Simulation summary

According to r2SCAN, cubic Ca6TaO8 in Fm-3m has a formation enthalpy of -3.15 eV atom⁻¹. According to MACE-MPA-0 (machine-learned potential), the (001) surface plane of orthorhombic Rh6Zn5B in Immm (slab thickness = 6.1 Å) has a surface energy of 1.47 J m⁻². According to PET-OMat-S (machine-learned potential), the As_Se defect (site 1 of 3) in monoclinic Be2ZnSe3 in Cc (1 out of 18) has a substitutional energy of 1.70 eV. According to PET-OMat-S (machine-learned potential), the Ga_Al defect in rhombohedral Ce3AlC in R-3m (1 out of 7) has a substitutional energy of -0.29 eV. According to PET-OMat-S (machine-learned potential), cubic Cr12PdRh3 in Fm-3 has a bulk modulus B0 of 203 GPa. According to r2SCAN+D3(BJ), the Sn_Ta[0] defect in trigonal TaSnSSe3 in P3m1 (24-atom supercell) has a mean density of states in a window of roughly ±0.4 eV centred on EF of 0.213 states/eV per atom. According to PBEsol, the Ce_La defect in orthorhombic LaYO3 (1 out of 8) has an a of 6.041 Å, a b-axis lattice constant of 8.465 Å, a lattice parameter c of 5.836 Å, an average bond length at the dopant site (6 nearest neighbors) of 2.495 Å and a volumetric strain based on volume per atom of -0.184 %. At the HISS level, a nanosheet of tetragonal Hf3Te2 in I4/mmm (2 layers thick) shows a workfunction of 4.07 eV. At the HISS level, the I_i[0] defect in monoclinic I in P2/c (32-atom supercell) (remark: doubtful) shows a total magnetic moment per cell of 1 μB. According to vdW-DF2, trigonal Ru6Pt in P-3m1 has a mean density of states in a window of roughly ±0.4 eV centred on EF of 0.924 states/eV per atom. According to r2SCAN+SOC, the V_Ti[0] defect in tetragonal Ti2Pt2Pd in P4/mbm (pure-element reservoirs, 30-atom supercell) (remark: doubtful: it includes the strain energy of another functional's geometry) has a defect formation enthalpy ΔHf of 2.98 eV. At the HSE06 level, the (100) surface plane of tetragonal Ti4NO in I4_1md (slab thickness = 10.4 Å) shows a calculated band gap of 0.00 eV. At the r2SCAN level, Hg2Zn3SeTe4 in Cm shows an a of 7.610 Å, a b-axis lattice constant of 4.394 Å and a lattice parameter c of 18.13 Å. According to LDA, the P_Te defect in tetragonal PbTe2 in I4/mcm (1 out of 16) has a mean density of states in a window of roughly ±0.4 eV centred on EF of 0.287 states/eV per atom. At the HISS level, the (111) surface plane of cubic RhIn2 in Fm-3m (slab thickness = 3.6 Å) (remark: doubtful) shows a mean density of states in a window of roughly ±0.2 eV centred on EF of 0.504 states/eV per atom. According to PBEsol, the Sn_Si defect (site 7 of 11) in monoclinic Si11C3 in Cm (1 out of 33) has a substitutional energy of 1.31 eV. According to HSE06, rhombohedral K3CuC4N4 in R3c has a calculated largest eigenvalue gap in the neighborhood of the Fermi level of 5.634 eV and a calculated energy gap between occupied and unoccupied states of 5.634 eV. At the r2SCAN+D3(BJ) level, a neutral S-on-Re antisite (next to 6 S) in MoReS3Se in Cm (24-atom cell, from the pure elements) shows a defect formation enthalpy ΔHf of 3.40 eV. At the LDA level, tetragonal CaTi2In4 in I4/mmm shows a formation enthalpy of -0.34 eV atom⁻¹. At the r2SCAN+D3(BJ) level, tetragonal BaPdSn3 in I4mm shows a mean density of states in a window of roughly ±0.4 eV centred on EF of 0.335 states/eV per atom. According to PET-OMat-S (machine-learned potential), the Al_Ge defect (next to 2 Si and 2 Sn) in monoclinic Sn3Ge2Si7 in Pm (1 out of 4) has a substitutional energy of 0.34 eV. At the r2SCAN level, a neutral Ag vacancy in CaPd2Ag4 in I4/mmm (28-atom cell, from the pure elements) shows a defect formation enthalpy ΔHf of 0.59 eV. At the PET-MAD-S 1.6 (machine-learned potential) level, a neutral In-on-Sb antisite (next to 1 Al and 3 In) in In6AlAs5Sb2 in P1 (28-atom cell, from the pure elements) shows a defect formation enthalpy ΔHf of 1.78 eV. According to SevenNet-0 (machine-learned potential), the V_La[0] defect (next to 12 La) in cubic MgLa7 in Fm-3m (supercell of 32 atoms, under magnesium-rich conditions) has a defect formation enthalpy ΔHf of 0.42 eV.